Simulation summary

reactant complex (RC) for the abstraction Nb(CH3O)5(g) + O(g) → Nb(CH3O)4(HCHO)(g) + OH(g), triplet multiplicity | PBE0-D3(BJ)//ωB97X-D3(BJ) (remark: not checked against measurements) | 298 K enthalpy referenced to the isolated reactants -71.1 kJ mol⁻¹
entrance-channel complex of the gas-phase Co(CH2CHCH2)(CO)3 + Al(C2H5)3 → Co(C2H5)(CO)3 + Al(CH2CHCH2)(C2H5)2 exchange reaction, in the singlet electronic state | r²SCAN-D4//ωB97X-D3(BJ) (remark: not checked against measurements) | 298 K enthalpy referenced to the isolated reactants -23.7 kJ mol⁻¹
reactant complex of the gas-phase abstraction Co(Me-amd)2 + CH3 → Co(CH3NC(CH3)NCH2)(Me-amd) + CH4, triplet; Me-amd: N,N'-dimethylacetamidinate | ωB97M-V//ωB97X-D3(BJ) (remark: not checked against measurements) | 298 K enthalpy referenced to the isolated reactants -64.6 kJ mol⁻¹
reactant complex of the gas-phase protolysis Ir(acac)(cod) + HN(CH3)2 → Ir(N(CH3)2)(cod) + Hacac, singlet; Hacac: acetylacetone (enol), acac: acetylacetonate, cod: 1,5-cyclooctadiene | PBE0-D3(BJ)//ωB97X-D3(BJ) (remark: not checked against measurements) | 298 K enthalpy referenced to the isolated reactants -17.6 kJ mol⁻¹
the reactant complex of the gas-phase protolysis MoF5 + N2H4 → Mo(NH2NH)F4 + HF, doublet | PBE0-D3(BJ)//ωB97X-D3(BJ) (remark: not checked against measurements) | 298 K enthalpy referenced to the isolated reactants -137.9 kJ mol⁻¹
entrance-channel complex of the gas-phase MoO2(CH3)Br + Al(CH3)3 → MoO2(CH3)2 + Al(CH3)2Br exchange reaction, in the singlet electronic state | PW6B95-D3(BJ)//ωB97X-D3(BJ) (remark: not checked against measurements) | 298 K enthalpy referenced to the isolated reactants -86.6 kJ mol⁻¹
intermediate in the gas-phase ligand-exchange reaction TiHI3 + BH3 → TiH2I2 + BH2I, spin multiplicity 1, containing both the breaking and the forming bonds | PBE0-D3(BJ)//ωB97X-D3(BJ) (remark: not checked against measurements) | 298 K enthalpy referenced to the isolated reactants -120.1 kJ mol⁻¹
the reactant complex of the gas-phase oxidative addition Ru(CO)4 + HF → RuHF(CO)4, singlet | r²SCAN-D4//ωB97X-D3(BJ) (remark: not checked against measurements) | 298 K enthalpy referenced to the isolated reactants -21.9 kJ mol⁻¹
reactant complex of the gas-phase abstraction Pt(MeCp)(CH3)3 + O → Pt(cyclo[C(CH2)CHCHCHCH])(CH3)3 + OH, triplet multiplicity | ωB97M-V//ωB97X-D3(BJ) (remark: not checked against measurements) | 298 K enthalpy referenced to the isolated reactants -45.3 kJ mol⁻¹
entrance-channel complex of the gas-phase TaH(CH3O)4 + BH3 → TaH2(CH3O)3 + BH2OCH3 exchange reaction, in the singlet electronic state | PW6B95-D3(BJ)//ωB97X-D3(BJ) (remark: not checked against measurements) | 298 K enthalpy referenced to the isolated reactants -171.0 kJ mol⁻¹
intermediate of the gas-phase ligand exchange Rh(EtCp)(CO)2 + Al(CH3)3 → Rh(CH3)(CO)2 + Al(EtCp)(CH3)2, spin multiplicity 1, containing both the breaking and the forming bonds | PW6B95-D3(BJ)//ωB97X-D3(BJ) (remark: not checked against measurements) | 298 K enthalpy referenced to the isolated reactants 17.1 kJ mol⁻¹
product complex of the gas-phase protolysis Ir(cod)Cp + HI → Ir(cod)I + CpH, singlet; cod: 1,5-cyclooctadiene | r²SCAN-D4//ωB97X-D3(BJ) (remark: not checked against measurements) | 298 K enthalpy referenced to the isolated reactants -48.7 kJ mol⁻¹